[LAK on r2SCAN geometries] amorphous InGaZnO4 quenched at 270 K/ps, O atom (bonded to 2 In and 1 Zn at 1.89 to 2.05 Å), quenched structure 2, no defects (remark: such values missed their lab check; a learned potential made the glass): electric quadrupole coupling constant C_Q of the O-17 nucleus = 5.28 MHz